1. tetragonal carbon dioxide (CO<sub>2</sub>) (P4<sub>2</sub>/mnm), 1 GPa: HSE06+D3 (remark: doubtful: two programs disagree under rVV10) lattice constant a 4.186 Å, change in volume -9.250 %
2. Cs2RbAuF6 (Fm-3m): PBEsol (remark: doubtful: a missing or small moment may come from starting with too little spin, or none) density of states within about 0.2 eV of the Fermi level 0.985 states/eV per atom
3. orthorhombic In<sub>4</sub>AuIrBa<sub>2</sub> (Amm2): PET-OMat-S (machine-learned potential) shear modulus (Hill average) 13.67 GPa, Young's modulus (Hill average) 36.88 GPa, Poisson's ratio (Hill average) 0.348, longitudinal speed of sound in a polycrystal 2.667 km/s, transverse speed of sound in a polycrystal 1.286 km/s, elastic Debye temperature 141.4 K
4. ScTaPt4Ga2 (P-6m2, #187), on the lattice of ScTaNi4Ga2: HSE06 calculated band gap 0.00 eV
5. hexagonal BiTh (P6<sub>3</sub>/mmc): SOGGA11 bulk modulus 70 GPa
6. Hf4InC3 (P63/mmc): LDA density of states within about 0.4 eV of the Fermi level 0.218 states/eV per atom
7. monoclinic WSe<sub>3</sub>O<sub>12</sub> (C2), uniaxial strain ε = -1% along [001]: HSE06 longest distance from O to its first shell of neighbours 1.911 Å, mean transverse strain 0.229 %
8. Ga4Al3NSb6 (R3m): r2SCAN formation energy -0.09 eV per atom